Simulation summary

Crystal, Symmetry, System, Functional, Remark, 900 K Seebeck coefficient when doped to 1e+18 carriers per cubic centimeter [uV/K], 900 K Seebeck coefficient when doped to 1e+19 carriers per cubic centimeter [uV/K], 900 K Seebeck coefficient when doped to 1e+20 carriers per cubic centimeter [uV/K], 900 K Seebeck coefficient when doped to 1e+21 carriers per cubic centimeter [uV/K]
Na2Mg(SO3)2·2H2O, P-1, holes in the valence band, r²SCAN + SOC, "The holes are so heavy that they may hop rather than move in bands, which the calculation assumes", 867, 668, 470, 273